Calculated properties

formula	space group	theory	result
TlPbNpCl6	P-31c	r2SCAN+U	magnetic moment at the Np site 3.71 μB
La3Zn4Al4	Immm	r2SCAN meta-GGA	nearest-neighbour Zn–Al distance 2.55 angstrom; nearest-neighbour La–Zn distance 3.24 angstrom
Na3Sn2ClF6	R-3c, No. 167	r2SCAN shifted to the HSE06 gap	direct absorption onset at α = 1 μm⁻¹ 4.47 eV; calculated optical absorption onset relative to Eg 0.24 eV; direct absorption onset at α = 10 μm⁻¹ 4.47 eV; direct optical absorption coefficient α at λ = 589 nm 0.00 per μm; ideal solar cell efficiency η (thickness L = 0.5 μm, direct absorption) 0.0 %
Rh3IrCu	P-1	r2SCAN meta-GGA	formation energy 0.03 eV/atom
Ac2AsH2Cl	P-3m1, No. 164	r2SCAN meta-GGA	average volume of actinium atoms by Bader partitioning 24.8 Å^3; average volume of arsenic atoms by Bader partitioning 33.7 Å^3; average volume of hydrogen atoms by Bader partitioning 10.3 Å^3; average volume of chlorine atoms by Bader partitioning 27.5 Å^3
K3LiPd2O6	C2/m	r2SCAN meta-GGA	formation energy -1.21 eV/atom
Ti2Cu2GeSiAs2	P-4m2	r2SCAN meta-GGA	bulk elastic modulus 127 GPa
bixbyite-type ytterbium(III) sulfide	-	r2SCAN+rVV10	formation energy -2.04 eV/atom
WPt6In	P4/mmm, No. 123	r2SCAN meta-GGA	shear modulus 86.4 GPa; Young's modulus (Y) 232 GPa; Poisson ratio 0.34; mass per unit volume 19.3 g cm⁻³; bulk modulus (K) 245 GPa; Ranganathan–Ostoja-Starzewski anisotropy index 0.12
cryolite-type Na3ScCl6	-	r2SCAN meta-GGA	me* (DOS) 11 m₀; effective density of states in the conduction band at 300 K 9.7e+20 per cm³; CB1–CB2 separation 0.00 eV; hole effective mass mh* 8.2 m₀; density of states effective mass of holes 8.2 m₀; Nv at 300 K 5.8e+20 per cm³
LaPO	Cmcm, No. 63	r2SCAN meta-GGA	N_5d(EF) of La in states/(eV·La atom) 0.058; N_4f(EF) of La in states/(eV·La atom) 0.031; N_3p(EF) of P in states/(eV·P atom) 0.33; N_2p(EF) of O in states/(eV·O atom) 0.022
tetragonal Rb2KScF6	-	r2SCAN meta-GGA	Rb-site Vzz -3.92 ×10²¹ V/m²; rubidium electric field gradient (EFG) asymmetry parameter 0.00; magnitude of e²qQ/h at the Rb site 12.6 MHz; Rb NQR frequency ν_NQR (highest line) 6.32 MHz; K-site Vzz 0.142 ×10²¹ V/m²; potassium electric field gradient (EFG) asymmetry parameter 0.00